DFT results

Crystal & Space group & Theory & Result \\
\hline
K₂ZrAs₂S₆ & P3̄, no. 147 & r2SCAN+rVV10 & magnitude of the Zr quadrupole coupling constant 3.05 MHz; highest-frequency Zr NQR line 0.915 MHz; principal component of the electric field gradient at the arsenic site -17.7 ×10²¹ V/m²; arsenic electric field gradient (EFG) asymmetry parameter 0.00; magnitude of the As quadrupole coupling constant 133 MHz; highest-frequency As NQR line 66.5 MHz \\
TaZn₂In & P4/mmm, no. 123 & DFT (r2SCAN) & magnitude of the Zn quadrupole coupling constant 19.1 MHz; highest-frequency Zn NQR line 5.70 MHz; principal component of the electric field gradient at the indium site 16.1 ×10²¹ V/m²; indium electric field gradient (EFG) asymmetry parameter 0.00; magnitude of the In quadrupole coupling constant 301 MHz; highest-frequency In NQR line 50.1 MHz \\